Simulation summary

single oxygen vacancy flanked by 2 N that substitute for 2 O, near the interface of amorphous HfO₂ on amorphous InGa₃Zn₂O₈, 0.2 Å deep in a-HfO₂, measured from interface 1
functional: HSE
remark: one site in one model; a metastable level; this method missed its lab check
thermodynamic charge-state transition energy (+1/0) measured from the valence band top of amorphous InGa₃Zn₂O₈: 1.84 eV

gaseous InClI2⁺, doublet, cation of: chlorodiiodoindium
functional: ωB97X-D3(BJ)
energy of zero-point vibrations: 0.066 eV

the gas-phase dissociation AlMe(NHMe) → Al(NHMe) + CH3
functional: ωB97M-V//ωB97X-D3(BJ)
remark: not checked against measurements
BDE at 0 K: 1.56 eV

wurtzite Al₀.₇₅Sc₀.₂₅N alloyed with B at 12.5% of the cation sites, zero pressure, one Al₃₀Sc₁₂B₆N₄₈ SQS
functional: GGA-PBEsol
static relative permittivity ε_r normal to c at constant strain: 11.52
ε_33^S (static): 15.20